Simulation summary

Task: estimate the r2SCAN meta-GGA result for an O atom (bonded to 3 In and 1 Zn; 3.63 Å from the defect) at interstitial H (charge +1; as a hydroxyl; nearest metals Zn at 2.6 Å, Zn at 2.6 Å, In at 2.8 Å, In at 2.9 Å and Ga at 3.2 Å) in InGaZnO4 in a low-density amorphous state at 5.24 g/cm³ (remark: not checked against measurements; a learned potential made the glass; without the cell's charged background, about 0.2 eV higher per unit of positive charge; with the core hole its sign may differ).
Answer: O 1s binding energy shift in the initial-state approximation, relative to the O mean in the pristine film -0.17 eV and initial-state chemical shift of the O 1s XPS binding energy from the same atom's defect-free value 0.02 eV